First-principles data

According to HSE06, zinc-blende BP has an electronic dielectric constant of 8.35, a lowest optical phonon frequency at Γ of 843 cm^-1 and a highest Γ-point phonon frequency including LO–TO splitting of 847 cm^-1. In experiments on BP (F-43m), the electronic permittivity is 8.2 (zinc-blende).
According to r²SCAN, Cu1 Lu1 Se2 (space group P2/m, no. 10) has an electronic dielectric constant of 8.46, a lowest optical phonon frequency at Γ of 60 cm^-1 and a maximum vibrational wavenumber of 221 cm^-1.
At the r²SCAN level, Na3 O4 Sb1 (space group P2/c, no. 13) shows an electronic dielectric constant of 3.01.
At the r²SCAN level, Cd2 Cl3 (space group C2/m, no. 12) shows an electronic dielectric constant of 3.43.
At the r²SCAN level, P4 Pd1 S5 (space group P2₁/m, no. 11) shows an electronic dielectric constant of 6.26.
According to r²SCAN, Cs2CdSn4 (space group Imm2) has an electronic dielectric constant of 7.34.
At the r²SCAN level, NaGa(SO4)2 (space group C2/m) shows an electronic dielectric constant of 2.54, a frequency of the lowest-lying optical mode of 78 cm^-1, a highest Γ-point phonon frequency including LO–TO splitting of 1326 cm^-1 and a polar coupling factor 1/ε(∞) − 1/ε(0) of 0.256.
According to r²SCAN, Cl2 K1 Tl1 (space group Fm3̄m, no. 225) has an electronic dielectric constant of 3.62.